[DFT-r2SCAN] amorphous In-Ga-Zn-O (In:Ga:Zn = 1:4:1), O atom (bonded to 2 Ga and 1 Zn; 3.30 Å from the defect) at an O vacancy holding one H (charge +1; as H on metal; the missing O was bonded to 3 Ga; nearest metals Ga at 1.8 Å, Ga at 2.0 Å, Ga at 2.2 Å, Ga at 3.1 Å and Zn at 3.1 Å) (remark: not checked against measurements; a learned potential made the glass; without the cell's charged background, about 0.2 eV higher per unit of positive charge; with the core hole its sign may differ): initial-state O 1s binding-energy shift (relative to its element's mean in the defect-free film) = 0.04 eV, initial-state O 1s binding-energy shift (relative to the same atom without the defect) = 0.09 eV
[DD-RSH-CAM] hafnium(IV) oxide (HfO2) [Pca21], point defect S(O), on the 4a site with 3 Hf + 1 O neighbours at a mean 2.21 Å (remark: this charge state isn't settled): distance from the S atom to its nearest neighbour, O (charge +4) = 1.56 Å, displacement of the S atom from the lattice site (charge +4) = 1.22 Å, distance from the S atom to its nearest neighbour, O (charge +2) = 1.65 Å, displacement of the S atom from the lattice site (charge +2) = 0.25 Å, distance from the S atom to its nearest neighbour, Hf (charge 0) = 2.35 Å, displacement of the S atom from the lattice site (charge 0) = 0.42 Å
[DFT-HSE06] thulium-doped HfO2 in the polar Pca2_1 phase, Tm on 12.5% of cation sites with compensating V_O on 3.12% of O sites, stress-free, one quasi-random Hf28Tm4O62 cell, single domain, axis 1 the long one and 3 along the polarization as counted from fluorite (remark: not checked against measurements): elastic constant C11 = 333 GPa, elastic constant C22 = 392 GPa, elastic constant C33 = 396 GPa, elastic constant C23 = 131 GPa, elastic constant C13 = 103 GPa, elastic constant C12 = 137 GPa
[LAK on r²SCAN geometries] amorphous In-Ga-Zn-O (In:Ga:Zn = 4:1:1), O atom (bonded to 4 In; to 3 In without the defect; 2.82 Å from the defect) at interstitial H (charge -1; as H on metal; nearest metals Zn at 1.7 Å, In at 2.3 Å, In at 2.4 Å, In at 2.5 Å and In at 3.0 Å) (remark: such values missed their lab check; a learned potential made the glass; usually not the lowest form at this charge; includes a lasting rearrangement of the glass): quadrupole coupling C_Q of ¹⁷O = -2.78 MHz
[ωB97M-V//r²SCAN+rVV10] MnCl2 (10-14) surface, reaction Mn* + Cl* + Hhfac(g) → Mn(hfac)* + HCl(g) at a top Mn atom (originally bonded to 5 Cl), 1.58 nm² cell (remark: not checked against measurements): reaction energy of the ligand's uptake = 0.25 eV
[ωB97M-V without VV10//ωB97X-D3(BJ)] gaseous SnMeI3, name: triiodo(methyl)tin (remark: not checked against measurements): mean static electronic polarizability = 23.9 Å³
[PBE0-D3(BJ)/SMD//B3LYP-D4 with no outer waters and a literature proton hydration energy] [Ni(NH2OH)(H2O)5]²⁺(aq) ⇌ [Ni(NH2O)(H2O)5]⁺(aq) + H⁺(aq), ligand, in any protonation state: hydroxylamine (remark: the same calculation in ωB97M-V/SMD missed its lab check; the method's mean absolute error on like measurements is 4.1 log units): pKa at 25 °C = 11.6
[r²SCAN-D4//ωB97X-D3(BJ)] reaction SnCl(OH)(g) + e⁻ → Sn(OH)⁺(g) + Cl(g) + 2e⁻ (remark: not checked against measurements): thermochemical threshold energy at 0 K = 10.99 eV
[PBEsol on rescaled r²SCAN geometries] additional O atom in a-TaC, in one cell, at the highest saddle of the easiest endless path, with nearby atoms Ta 1.95, Ta 1.96, Ta 1.99 Å away, without zero-point energy (remark: not checked against measurements; for H in metallic glasses such barriers are mostly above the measured ones; a learned potential made the glass): activation energy of permeation (per atom, from triplet O2 gas) = -0.09 eV
[rev-vdW-DF2] bare TiN(100), ordered monolayer of the alkyne C10H18 (R-C≡CH → RCC* + ½ H2, R = octyl) (remark: this kind of calculation missed its lab check): packing density with the lowest energy per molecule (out of 3.2, 3.74 and 4.48) = 4.48 molecules/nm²
[DFT-PBEsol] monoclinic zirconium(IV) oxide [P21/c], interstitial Ru (Ru(i)) diffusion, path: the lowest for long-range travel within one plane, charge +1 (remark: not checked against measurements): migration barrier = 2.78 eV
[LAK] Cu8Rb3Se6 [C2/m], r2SCAN structure, axes b < c < a: mean Fermi velocity = 2.43 ×10⁵ m/s
[r²SCAN+rVV10] a-SiO2 (4.1 OH/nm²), reaction [C2H3O2]* + Hf(NEtMe)4 → NEtMe* + [C2H3O2]Hf(NEtMe)3 (Hf(NEtMe)4 = tetrakis(ethylmethylamido)hafnium) at a full inhibitor layer of acetic acid (bound by AcOH + OH* → C2H3O2* + H2O; 3.4 per nm²), less one molecule per cell,, 1.45 nm² cell (remark: not checked against measurements; one patch of a glass that a learned potential made; the slab has a lower form): reaction energy (from the separated reactants to the adsorbed products) = -1.61 eV, reaction energy (from the separated reactants to the separated products) = -0.73 eV
[harmonic transition-state theory on RPBE//rev-vdW-DF2] reaction Mo((CH3)3CN)N* → MoN* + (CH3)3CN* on Mo/N-terminated β-Mo2N(001) (remark: the program warned about an electronic state): log10 of the forward rate constant in s⁻¹ (200 °C) = -1.2, log10 of the forward rate constant in s⁻¹ (300 °C) = 1.1, log10 of the forward rate constant in s⁻¹ (400 °C) = 2.8
[HSE06 (relaxed in HSE06)] H at an interstitial site in a-Ga2O3, 180-atom sample no. 5, Fermi level at the conduction band minimum, against ½H2 (remark: a learned potential made the glass; not checked against measurements): formation energy at the most stable site (charge +1) = -0.18 eV, formation energy at the most stable site (charge -1, counting only the hydride at -1) = -0.05 eV
[PBE0-D3(BJ)] the gas-phase reaction Nb(OMe)5 → Nb(OMe)4 + OMe (remark: not checked against measurements): bond dissociation enthalpy at 298 K = 354.7 kJ/mol, reaction entropy at 298 K and 1 bar = 189 J/(mol K)
[r²SCAN on r²SCAN+rVV10 geometries] β-Si3N4(0001) termination carrying 6.0 NH2 + 6.0 NH per nm², surface N atom (bonded to H and Si, and to W of the adsorbate; accepting an H bond from N, donating an H bond to N; level with the adsorbate-free surface's top heavy atom) beside the adsorbed product of the step N-H* + W(NtBu)2(NMe2)2 → N-W(NtBu)2(NMe2)* + HNMe2, coverage 0.67 per nm² (remark: the product may have lower forms): Bader charge of N (ground state) = -1.73 e, Bader charge of N (with the core hole, counting its charge) = -1.45 e
[optB88-vdW//rev-vdW-DF2] reaction HCl* → Cl* + H* on Si-terminated ZrSi2(021) (axes c < a < b) (remark: the same calculation in rev-vdW-DF2 missed its lab check; the saddle is mainly another motion than the bond's breaking): activation barrier from the adsorbed reactant = 0.04 eV, energy of the transition state relative to the gas-phase reactant = -0.20 eV
[rev-vdW-DF2] *CH3CH2CH2 → *CH3CH2CH + *H on NiSi2(111) (Si-terminated): C-H distance in the transition state (breaking bond) = 1.80 Å, magnitude of the transition state's imaginary frequency (rigid slab) = 557 cm-1, net Bader charge on the adsorbate in the transition state = -1.01 e, zero-point correction to the forward barrier = -0.17 eV
[r²SCAN+rVV10//rev-vdW-DF2] SiHF(ads) → SiF(ads) + H(ads) on CoSi(100) with mixed Co/Si termination (remark: not checked against measurements; the slab's lower magnetic state isn't used): reaction energy (each species adsorbed separately) = 0.29 eV
[DFT-r2SCAN] wurtzite-structure AlN with 16.7% of its cation sites occupied by Er, stress-free, one quasi-random Al40Er8N48 cell, lowest unconstrained path found for polarization reversal in 48 formula units (remark: not checked against measurements): switching barrier = 63.4 meV per formula unit
[rev-vdW-DF2] reaction Al(N(CH3)2)(CH3)* → Al(N(CH3)2)* + CH3* on Mo(110) (remark: this method missed its lab check): activation barrier from the adsorbed reactant = 0.54 eV
[PBEsol ΔSCF on r²SCAN+rVV10 geometries] Si(100)-2×1 surface saturated with H–Si–Si–OH dimers, all oriented the same way within a row, surface Si atom (bonded to H and 2 Si, and to C of the adsorbate; 1.4 Å below the adsorbate-free surface's top heavy atom) beside reacted C2H4 (inserted into a surface Si-Si bond), coverage 0.85 per nm² (remark: other products may be lower): core-level Si 2p3/2 binding energy (from the vacuum level of the adsorbate-free surface, calibrated to one measured line) = 104.03 eV, core-level Si 2p3/2 binding-energy shift (relative to the substrate's own line) = 0.32 eV
[ωB97M-V/SMD//B3LYP-D4 with no outer waters] aqueous conversion of [AsO2(H3SiO4)(OH)]⁻ (tetrahedral, singlet, ligand bound by 1 O, protonated at O ×3) to [As(H3SiO4)(OH)5]⁻ (octahedral, singlet, ligand bound by 1 O, protonated at O ×3), balanced by liquid water; ligand, in any protonation state: silicate (remark: not checked against measurements): standard Gibbs energy change at 25 °C = 35.6 kJ/mol
[HSE06 on r²SCAN+rVV10 geometries] Ta/N co-substituted polar orthorhombic ZrO2, Ta at 3.12% of the cation sublattice and N at 1.56% of the anion sublattice, stress-free, one quasi-random Zr31TaO63N cell, uniform polarization reversal with oxygen crossing the cation planes, through Pbcm: calculated band gap (at the transition state) = 4.96 eV
[LAK on r²SCAN geometries] a-InGaZnO4 (cooling rate 3 K/ps), O atom (bonded to 2 In, 1 Ga and 1 Zn at 1.80 to 2.47 Å), defect-free, quenched sample 3 (remark: such values missed their lab check; a learned potential made the glass): quadrupole coupling C_Q of ¹⁷O = 1.86 MHz
[rev-vdW-DF2//r²SCAN+rVV10] Cl/Si(001)-(2×1) with ε∥ = −3.0%, reaction C (second layer) + Si (top layer) → C (top layer) + Si (second layer) (direct exchange between the top two layers; the two bonded atoms swap places directly, with no adatom or vacancy to help), 2.22 nm² cell (remark: not checked against measurements): activation barrier = 3.45 eV, reverse barrier (from an intermediate) = 2.16 eV
[r²SCAN-D4//ωB97X-D3(BJ)] SiHF2 + F channel of gas-phase SiHF3 dissociation (remark: not checked against measurements): bond dissociation energy at 0 K = 6.83 eV
[r²SCAN+rVV10] clean α-Al2O3(0001) slab, surface O atom (bonded to 3 Al, and to Mo of the adsorbate; 0.1 Å below the adsorbate-free surface's top heavy atom) beside the adsorbed product of the step MoF6 → MoF5* + F*, coverage 0.73 per nm² (remark: the product may have lower forms): shortest bond length O-Al = 1.81 Å, longest bond length O-Al = 2.01 Å, bond length O-Mo (to the adsorbate) = 2.29 Å
[r²SCAN + Landauer transport] Zn substituting for Mo at the (112)[1-10] symmetric tilt grain boundary in C11b MoSi2, 1.22 solute atoms per nm² (remark: this method missed its lab check on pure metals' clean boundaries; may not be converged; sensitive to the cell, as the crystal has few channels): specific resistance added to the clean boundary's = -2.1 fΩ m², specific resistance = 12.8 fΩ m², mean electron reflection probability = 62.4 %, Landauer conductance per area = 0.04879 ×10¹⁵ S/m²
[scalar-relativistic CCSD(T)] an isolated pair of neutral Fe and Cu atoms, lowest electronic state found, head-on collision, by centre-of-mass energy (remark: not checked against measurements; less sure, as one determinant describes the pair poorly): distance of closest approach (at 100 eV) = 0.949 Å
[scalar-relativistic r²SCAN] isolated neutral In–W atom pair, lowest electronic state found, positive if the W end is positive: dipole moment (0.9 Å apart) = 4.38 D, dipole moment (1 Å apart) = 0.45 D, dipole moment (1.1 Å apart) = 0.85 D, dipole moment (1.2 Å apart) = 1.01 D, dipole moment (1.3 Å apart) = 2.32 D, dipole moment (1.4 Å apart) = 3.15 D